Computed values

## trigonal Ti3GaCN (P-3m1, trigonal)
r2SCAN results
permittivity at 633 nm (ε1): 2.1
permittivity at 633 nm (ε2): 21

## tetragonal Sr4La2Bi3O2 (I4/mmm, tetragonal)
r²SCAN+rVV10 results
permittivity at 633 nm (ε1): 12
permittivity at 633 nm (ε2): 3.8

## monoclinic ZrTi5C3 (C2/m, monoclinic)
r2SCAN results
permittivity at 633 nm (ε1): 5.9
permittivity at 633 nm (ε2): 14

## tetragonal Sr2MgPt4Ga3 (P-4m2, tetragonal)
r2SCAN results
permittivity at 633 nm (ε1): -8.7
permittivity at 633 nm (ε2): 11

## monoclinic La8NiCu2 (C2/m, monoclinic)
r2SCAN results
permittivity at 633 nm (ε1): -11
permittivity at 633 nm (ε2): 24

## tetragonal SrYB12 (P4/mmm, tetragonal)
r2SCAN results
permittivity at 633 nm (ε1): 4.2
permittivity at 633 nm (ε2): 1.1

## triclinic Ag5Zn2In2 (P-1, triclinic)
r2SCAN results
permittivity at 633 nm (ε1): -24
permittivity at 633 nm (ε2): 17

## Li5Sn2 (R-3m)
r2SCAN results
permittivity at 633 nm (ε1): 7.2
permittivity at 633 nm (ε2): 12

## Y2Pd3Pt3 (Pmmm)
r2SCAN results
permittivity at 633 nm (ε1): 18
permittivity at 633 nm (ε2): 21

## monoclinic Pd3Sn2Ge (P21/m, monoclinic)
r2SCAN results
permittivity at 633 nm (ε1): -8.9
permittivity at 633 nm (ε2): 26

## trigonal Co2PtTe6 (P-31m, trigonal)
r²SCAN+rVV10 results
permittivity at 633 nm (ε1): 2.6
permittivity at 633 nm (ε2): 20

## Cu3CdFe4O12 (Im-3)
r²SCAN+U results
permittivity at 633 nm (ε1): 4.4
permittivity at 633 nm (ε2): 6.4

## trigonal Hf2NbC3 (P-3m1, trigonal)
r2SCAN results
permittivity at 633 nm (ε1): 6.5
permittivity at 633 nm (ε2): 7.6

## cubic BaPdGa (P213, cubic)
r2SCAN results
permittivity at 633 nm (ε1): 2.5
permittivity at 633 nm (ε2): 21

## orthorhombic Y3Pt2Ga7 (Cmmm, orthorhombic)
r2SCAN results
permittivity at 633 nm (ε1): -6.5
permittivity at 633 nm (ε2): 21

## orthorhombic Ca2RhB10 (Pbam, orthorhombic)
r2SCAN results
permittivity at 633 nm (ε1): 8.2
permittivity at 633 nm (ε2): 12

## orthorhombic LaRuAl4 (Pmma, orthorhombic)
r2SCAN results
permittivity at 633 nm (ε1): 3.6
permittivity at 633 nm (ε2): 22

## Sr2Ca6Au (Fm-3m)
r2SCAN results
permittivity at 633 nm (ε1): -8.9
permittivity at 633 nm (ε2): 6.3

## tetragonal ordered Mg0.25Zn0.75Ag (P4/mmm, tetragonal)
r2SCAN results
permittivity at 633 nm (ε1): -9.9
permittivity at 633 nm (ε2): 4.1

## hexagonal ordered Hf0.75Ti0.25 (P63/mmc, hexagonal)
r2SCAN results
permittivity at 633 nm (ε1): 3.3
permittivity at 633 nm (ε2): 27

## ZrNbFe4 (F-43m)
r2SCAN results
permittivity at 633 nm (ε1): -0.88
permittivity at 633 nm (ε2): 31

## tetragonal vanadium digermanide (VGe2) (I4/mcm, tetragonal)
r2SCAN results
permittivity at 633 nm (ε1): 7.9
permittivity at 633 nm (ε2): 29

## orthorhombic Ca6AuGa5 (Cmmm, orthorhombic)
r2SCAN results
permittivity at 633 nm (ε1): -11
permittivity at 633 nm (ε2): 11

## tetragonal Mg2Cu2In (P4/mbm, tetragonal)
r2SCAN results
permittivity at 633 nm (ε1): -31
permittivity at 633 nm (ε2): 18

## tetragonal CaAu2GaAl (I-4m2, tetragonal)
r2SCAN results
permittivity at 633 nm (ε1): -13
permittivity at 633 nm (ε2): 14

## orthorhombic ordered Sr0.5Ca0.5PdSn2 (Amm2, orthorhombic)
r2SCAN results
permittivity at 633 nm (ε1): 2.7
permittivity at 633 nm (ε2): 16

## rhombohedral In2Mo15Se19 (R-3c, rhombohedral)
r2SCAN results
permittivity at 633 nm (ε1): 15
permittivity at 633 nm (ε2): 8.4

## monoclinic NbNi2Te2Se (P21/m, monoclinic)
r²SCAN+rVV10 results
permittivity at 633 nm (ε1): 8.3
permittivity at 633 nm (ε2): 15

## tetragonal CaScTiPt2 (I-4m2, tetragonal)
r2SCAN results
permittivity at 633 nm (ε1): 1.7
permittivity at 633 nm (ε2): 16

## tetragonal MoCr2Ga (P42/mmc, tetragonal)
r2SCAN results
permittivity at 633 nm (ε1): 5.3
permittivity at 633 nm (ε2): 20

## MgTiZn2 (Fm-3m)
r2SCAN results
permittivity at 633 nm (ε1): 2.0
permittivity at 633 nm (ε2): 17

## Sn2AsP (R-3m)
r2SCAN results
permittivity at 633 nm (ε1): -0.60
permittivity at 633 nm (ε2): 50